DFT results

According to r2SCAN+rVV10, the etch step *AlI2 + *I → AlI3(g) (the Al is an adatom, and takes I from the terrace) on I-covered Al(111) (3.6 I atoms per nm² on the terrace) (1.10 nm^2 surface supercell) has a Al-I distance at the transition state (a bond that the reaction forms) of 3.55 Å, a Al-I distance at the transition state (a bond that the reaction breaks) of 2.68 Å and a lower bound on the transition state's imaginary frequency of 46 cm-1.